## Mg2AlNbO6 (R3, No. 146), substitutional Ge impurity at the Al site, 1 out of 4
DFT-PBE results
remark: doubtful: it includes the strain energy of another functional's geometry
energy of substitution: 5.2 eV

## zinc metasilicate (R32, No. 155), substitutional Ga impurity at the Si site, 1 out of 8
MACE-MPA-0 (machine-learned potential) results
energy of substitution: 2.4 eV

## Si4GeSn3 (P2), Sb substituting for Sn (next to 2 Si and 2 Sn), 1 in 12
DFT (LDA) results
remark: doubtful: it includes the strain energy of another functional's geometry
energy of substitution: 0.4 eV

## InGa2N3 (P63mc, No. 186), substitutional Al impurity at the Ga site (site 2 of 2), 1 out of 12
DFT-r2SCAN results
energy of substitution: -1.9 eV

## InGa5P3As3 (Pm, No. 6), substitutional Ge impurity at the P site (next to 3 Ga and 1 In), 1 out of 6
DFT-PBEsol results
energy of substitution: 1.3 eV

## ordered Sb2Se1.5Te1.5 (P-1, No. 2), substitutional Pb impurity at the Sb site (site 2 of 2), 1 out of 12
DFT (LDA) results
remark: doubtful: it includes the strain energy of another functional's geometry
energy of substitution: -0.3 eV

## Sc6NiTe2 (P31m), Se substituting for Te, 1 in 6
DFT-r2SCAN results
remark: doubtful: it includes the strain energy of another functional's geometry
energy of substitution: -0.5 eV

## Ni8Ge5Si3 (Pm), Bi substituting for Ge (site 5 of 5), 1 in 10
DFT (LDA) results
remark: doubtful: it includes the strain energy of another functional's geometry
energy of substitution: 2.0 eV

## germanium carbide (Cm, No. 8), substitutional Sb impurity at the Ge site (site 5 of 5), 1 out of 15
AM05 results
remark: doubtful: it includes the strain energy of another functional's geometry
energy of substitution: 3.0 eV

## D022 VAl3 (I4/mmm), In substituting for Al (site 1 of 2), 1 in 27
r2SCAN+SOC results
remark: doubtful: it includes the strain energy of another functional's geometry
energy of substitution: 1.2 eV

## LaIrSi3 (I4mm, No. 107), substitutional As impurity at the Si site (5-fold site), 1 out of 15
vdW-DF-cx results
remark: doubtful: it includes the strain energy of another functional's geometry
energy of substitution: 0.1 eV

## rhombohedral perovskite caesium germanium bromide, substitutional Ga impurity at the Ge site, 1 out of 7
PET-OMAD-S (machine-learned potential) results
energy of substitution: -0.1 eV

## ordered In1.5Al0.5O3 (R3, No. 146), substitutional Ge impurity at the In site (site 1 of 3), 1 out of 12
DFT-r2SCAN results
remark: doubtful: it includes the strain energy of another functional's geometry
energy of substitution: 2.1 eV

## ZrTaB4 (P6/mmm, No. 191), substitutional W impurity at the Zr site, 1 out of 4
MACE-MPA-0 (machine-learned potential) results
energy of substitution: 3.0 eV

## YSc2InN4 (I4/mmm, No. 139), substitutional Hf impurity at the Sc site, 1 out of 8
DFT-PBEsol results
energy of substitution: 0.1 eV

## PtPdGeSi (Pm, No. 6), substitutional Fe impurity at the Pt site (site 2 of 2), 1 out of 8
PET-OMat-S (machine-learned potential) results
energy of substitution: 0.8 eV

## aluminium oxide (R-3, No. 148), substitutional Ce impurity at the Al site (site 2 of 3), 1 out of 16
PET-OMat-S (machine-learned potential) results
energy of substitution: 1.3 eV

## Mo4S6SeTe (Pm, No. 6), substitutional Bi impurity at the S site (site 5 of 6), 1 out of 12
PBE+D3(BJ) results
energy of substitution: 2.3 eV

## ordered Sn0.125Si0.375Ge0.5 (R3m, No. 160), substitutional Al impurity at the Sn site, 1 out of 4
PET-OMAD-S (machine-learned potential) results
energy of substitution: -0.2 eV

## zinc-blende Si0.5Ge0.5, substitutional Sb impurity at the Si site, 1 out of 16
PW91 results
remark: doubtful: it includes the strain energy of another functional's geometry
energy of substitution: 1.0 eV

## ordered Sn0.25Si0.25Ge0.5 (P3m1, No. 156), substitutional Sb impurity at the Ge site (site 1 of 6), 1 out of 18
DFT-PBE results
remark: doubtful
energy of substitution: 0.5 eV

## Cu4OSe (P-43m, No. 215), substitutional Br impurity at the Se site, 1 out of 4
revPBE+D3(BJ) results
remark: doubtful: it includes the strain energy of another functional's geometry
energy of substitution: 1.5 eV

## In3GaSe3S (P3m1, No. 156), substitutional Hg impurity at the Ga site, biaxially strained by -1.6% in the ordered crystal's own (0001) plane, 1 out of 4
PBE+D3(BJ) results
remark: doubtful
energy of substitution: 1.2 eV

## Hg3Zn3S4Se2 (P3m1, No. 156), substitutional P impurity at the Se site (next to 4 Hg), 1 out of 6
PET-MAD-S 1.6 (machine-learned potential) results
energy of substitution: 1.0 eV

## Lu2TaNbO8 (P2, No. 3), substitutional N impurity at the O site (site 1 of 4), 1 out of 16
DFT-r2SCAN results
energy of substitution: 5.3 eV

## HgTiN2 (P3m1, No. 156), substitutional C impurity at the N site (4-fold site), 1 out of 18
MACE-MPA-0 (machine-learned potential) results
energy of substitution: 2.5 eV

## ordered Ge0.1Si0.9 (R3m, No. 160), substitutional As impurity at the Si site (site 4 of 9), 1 out of 27
DFT-PBE results
energy of substitution: 0.6 eV

## In3P2Sb (P3m1), Si substituting for Sb, 1 in 4
PET-OMat-S (machine-learned potential) results
energy of substitution: 0.7 eV

## Pd3Ni4Ge4Si (Fmm2, No. 42), substitutional Zn impurity at the Pd site (site 1 of 2), 1 out of 6
MACE-MPA-0 (machine-learned potential) results
energy of substitution: 0.7 eV

## ZrTiSi2Ge2 (P2), W substituting for Zr (next to 6 Ge and 4 Si), 1 in 4
PW91 results
remark: doubtful: it includes the strain energy of another functional's geometry
energy of substitution: 1.4 eV

## titanium monosilicide (Cmmm, No. 65), substitutional Bi impurity at the Si site, 1 out of 16
DFT-PBEsol results
energy of substitution: 2.2 eV

## FePd (R-3m), Cr substituting for Fe, 1 in 16
DFT-PBE results
energy of substitution: 0.9 eV